DFT results

r2SCAN with the coupling to phonons run on La4Ir2I3 [P-3m1] finished: r2SCAN Sommerfeld coefficient = 24.01 mJ/(mol K²)